Computed values

Task: estimate the GGA-PBEsol result for WO3 in P212121, no. 19.
Answer: lattice constant a 5.297 Å, lattice constant b 5.346 Å and lattice constant c 7.709 Å

Task: estimate the r²SCAN result for substitutional Te on the Se site in LiInSe2 in I41/amd, no. 141 (1 in 16).
Answer: lattice constant a 5.650 Å, lattice constant c 11.24 Å, mean distance from the doped site to its 6 nearest neighbours 2.929 Å and change in volume per atom 1.795 %

Task: estimate the r²SCAN result for SC16 GaAs.
Answer: lattice constant a 6.961 Å, density 5.696 g/cm³, mean distance to the nearest neighbour 2.415 Å and shortest distance between two atoms 2.415 Å
Measurements on GaAs (zincblende, F-43m) find a density of 5.316 g/cm³ (300 K).

Q: What does r²SCAN give for ordered InAs0.375Sb0.625 in R3m, no. 160?
A: The lattice constant a is 4.521 Å and the lattice constant c is 88.57 Å.

Task: estimate the r²SCAN result for substitutional Sn on the Sb site (site 2 of 4) in In4AlAsSb4 in Imm2, no. 44 (1 in 12).
Answer: lattice constant a 4.481 Å, lattice constant b 4.520 Å, lattice constant c 32.20 Å, mean distance from the doped site to its 4 nearest neighbours 2.780 Å and change in volume per atom 0.024 %

Q: What does HSE give for substitutional O on the S site (site 2 of 3) in wurtz-stannite Cu2ZnSiS4 (1 in 16)?
A: The lattice constant a is 7.316 Å, the lattice constant b is 6.478 Å, the lattice constant c is 6.120 Å, the mean distance from the doped site to its 4 nearest neighbours is 2.315 Å and the change in volume per atom is -1.086 %.

Task: estimate the r²SCAN result for substitutional Ti on the Sc site in ScCuZrSe4 in Imma, no. 74 (1 in 4).
Answer: lattice constant a 7.698 Å, lattice constant b 7.701 Å, lattice constant c 10.87 Å, mean distance from the doped site to its 6 nearest neighbours 2.627 Å and change in volume per atom -1.201 %

Q: What does r²SCAN give for CaV2O4 in I41/amd, no. 141?
A: The lattice constant a is 5.993 Å and the lattice constant c is 9.316 Å.